Computed values

Calculations on rutile CrO2 (j: 0.25, double counting: following, bands: r2scan, kelvin: 600) with r²SCAN+DMFT at 600 K with J = 0.25 eV, paramagnetic, with an assumed rate for phonons yield a DMFT resistivity in the paramagnetic state at 600 K of 279 μΩ·cm and a paramagnetic-state thermoelectric power at 600 K from dynamical mean-field theory of -9 μV K⁻¹.
With r²SCAN+DMFT at 600 K with J = 0.2 eV and a fixed double counting, paramagnetic, with an assumed rate for phonons, we obtain for Pd2Cr [Immm, orthorhombic] (j: 0.2, double counting: fixed, bands: r2scan, kelvin: 600) (remark: with mostly assumed scattering) a DMFT resistivity in the paramagnetic state at 600 K of 40 μΩ·cm and a paramagnetic-state thermoelectric power at 600 K from dynamical mean-field theory of 24 μV K⁻¹.
Calculations on PdNi2AgO4 [C2/m, monoclinic] (double counting: fixed, bands: r2scan, kelvin: 600) with r²SCAN+DMFT at 600 K with a fixed double counting, paramagnetic, with an assumed rate for phonons yield a DMFT resistivity in the paramagnetic state at 600 K of 126 μΩ·cm.
With r²SCAN+DMFT at 600 K, paramagnetic, with an assumed rate for phonons, we obtain for rutile VO2 [P42/mnm] (double counting: following, bands: r2scan, kelvin: 600) a DMFT resistivity in the paramagnetic state at 600 K of 116 μΩ·cm.